Calculated properties

orthorhombic TlHgI₃ (Pnma) | r2SCAN+rVV10 | energy of formation -0.48 eV per atom
triclinic ICl₃ (P1̄) | r2SCAN+rVV10 | energy of formation -0.35 eV per atom [lab value: formation enthalpy -88.5 kJ/mol (298 K)]
zincblende LiI (F4̄3m) | DFT-PBE | energy of formation -1.24 eV per atom [lab value: LiI (Fm-3m): formation enthalpy -64.8 kcal/mol (single crystal, 298 K)]
orthorhombic FeTaV₂O₈ (Imm2) | r2SCAN+U | energy of formation -2.50 eV per atom
orthorhombic MnCoGe₄ (Aea2) | DFT-r2SCAN | energy of formation 0.03 eV per atom
orthorhombic Cs₄SnF₆ (Imm2) | r2SCAN+rVV10 | energy of formation -2.79 eV per atom
hexagonal ScVO₃ (P6₃mc) | r2SCAN+U+rVV10 | energy of formation -3.12 eV per atom
monoclinic Ag₂NiO₂ (C2/m) | DFT-r2SCAN | energy of formation -0.61 eV per atom
orthorhombic CoPSe (Fdd2) | DFT-PBEsol | energy of formation -0.55 eV per atom
trigonal CoAuSb₂ (P3̄m1) | DFT-r2SCAN | energy of formation -0.01 eV per atom
LiGaSi (F-43m) | DFT-PBE | energy of formation -0.17 eV per atom
tetragonal CuAu₂TaSe₄ (P4̄2m) | r2SCAN+D4 | energy of formation -0.42 eV per atom
Ca2GaTaO6 (R-3) | DFT-HSE06 | energy of formation -2.85 eV per atom
rhombohedral Cs₂CaScBr₆ (R3m) | r2SCAN+rVV10 | energy of formation -2.09 eV per atom
tetragonal Cs₃VCl₂F₄ (P4/mmm) | r2SCAN+U | energy of formation -2.82 eV per atom
Cs4Pd3Pt2 (P63/mmc) | DFT-r2SCAN | energy of formation 0.10 eV per atom